Calculated properties

NbF4 (I4/mmm) was studied in r2SCAN+rVV10, where its bulk modulus equals 59 GPa.

Within DFT (r2SCAN), HgIn4Ge4Si5As6 (Pmn21) is found to have a heat of formation of -0.10 eV per atom.

Within DFT (r2SCAN), AlCo7O12 (R-3) is found to have a net magnetization of 0.00 μB/atom.

NiHf2(310) surface (I4/mcm) (spin polarization neglected) was studied in DFT (r2SCAN), where its vacuum work function equals 3.76 eV.

Within DFT (r2SCAN), Hf3Si4AsTe (Amm2) is found to have a bulk modulus of 66 GPa.

Within r2SCAN+rVV10, CdSeS (P213) is found to have a heat of formation of -0.47 eV per atom.

GaO (P6_3/mmc) was studied in rev-vdW-DF2, where its volume per atom equals 13.2 Å³/atom.

Within DFT (r2SCAN), ZnCsP (P6_3/mmc) is found to have a volume per atom of 28.3 Å³/atom.

Experiment gives CaO (phase not stated) an electron mass of 0.5 m_e (700 K, Hall mobility). Within DFT (r2SCAN), CaO (I4/m) is found to have an electron density-of-states effective mass of 1.10 m₀, a valence-band DOS effective mass of 2.36 m₀, a minimum energy separation to the next conduction band for states near the CBM of 1.15 eV, a smallest principal value of the conduction-band effective mass tensor of 1.05 m₀, a largest principal value of the conduction-band effective mass tensor of 1.71 m₀ and a splitting between the spin-up and spin-down conduction band minima of 0.00 eV.

Within r2SCAN+U+rVV10, MoPbSbO4 (P4_2/m) is found to have a bulk modulus of 64 GPa.

Within r2SCANh, NiHfB2O6 (R-3) is found to have a calculated smallest valence-to-conduction band separation at the same k-point of 4.99 eV, a calculated energy gap including spin-orbit interaction of 4.95 eV, a density of 6.15 g/cm³ and a signed distance to the hull of all other phases (positive above) of 3 meV/atom.

Within DFT (r2SCAN), CdCsP(111) surface (Cmcm) (remark: perhaps lowered by a distortion) is found to have a γ_surf of 0.22 J m-2.

Cu2BiSbS4 (Pmc2_1) was studied in r2SCAN+D4, where its density equals 5.78 g/cm³ and its signed distance to the hull of all other phases (positive above) equals 20 meV/atom.

Bi4GaW4Ta9Cs (P2/m) was studied in DFT (r2SCAN), where its net magnetization equals 0.00 μB/atom.

GaAs3O6 (P31c) was studied in hybrid DFT (HSE06), where its calculated electronic band gap equals 5.00 eV.

Ga12Ir13Si16 (Pm-3m) was studied in DFT (r2SCAN), where its net magnetization equals 0.00 μB/atom.

Ta2O5(110) surface (C2/m) was studied in DFT (r2SCAN), where its VBM depth below vacuum equals 6.76 eV.

In2SnO5 (Cmcm) was studied in an optimally tuned hybrid (PBE-based), where its SR exact-exchange weight from optimal tuning equals 25.9 % and its spread of the WF selected for tuning equals 0.98 Å².

Si7O4N2 (P2_1) was studied in DFT (r2SCAN), where its heat of formation equals -1.66 eV per atom.

Within r2SCAN+rVV10, Sn2Ti3CsSb3(0001) surface (P6/mmm) is found to have a γ_surf of 0.28 J m-2.

Within hybrid DFT (HSE06), Ca4Ga4Al2O14 (C2) is found to have a calculated smallest valence-to-conduction band separation at the same k-point of 4.49 eV and a density of 3.21 g/cm³.

Within hybrid DFT (HSE06), Ga5AgSe8 (P1) is found to have a calculated electronic band gap of 2.02 eV.

TiFe2La2Ca2KSbO12 (P-1) was studied in Slack's formula on r2SCAN's elastic constants, where its κ_lat at room temperature from Slack's equation equals 3.4 W/m-K.

Within r2SCANh, SnZn15P8N24 (P1) is found to have a volume per atom of 10.6 Å³/atom.

Within DFT (r2SCAN), Ba9As2Se6 (Cmcm) is found to have a net magnetization of 0.00 μB/atom.

NbTe2 (R-3c) was studied in r2SCAN+D4, where its sliding barrier ΔE_slide equals 1.12 meV/Å^2 and its interlayer sliding barrier (at the harder gap if there are two) equals 1.12 meV/Å^2.

Within r2SCAN+rVV10, GeAs2Se4 (P42/m) is found to have a bulk modulus of 16 GPa.

Within DFT (r2SCAN), MnFeSb (P4/nmm) is found to have a net magnetization of 0.00 μB/atom.

Within the study of doping limits (r2SCAN+rVV10, against HSE06's band edges), NaLi3TiTeSe3 (Pnma) is found to have an E_pin(p-type) − E_VBM of 1.11 eV, an n-type doping limit below the conduction band minimum of 0.74 eV and a lower of the n-type and p-type doping limits of 0.74 eV.

Experimentally, MnO (Fm-3m) has a formation enthalpy of -1.99 eV/atom (manganosite, 298 K). Within r2SCAN+U, rocksalt MnO is found to have a heat of formation of -1.97 eV per atom.

WGe2 (I4/mmm) was studied in DFT (r2SCAN), where its net magnetization equals 0.00 μB/atom.

Within r2SCAN+rVV10, TiAl2Se4 (P-3m1) is found to have a bulk modulus of 37 GPa.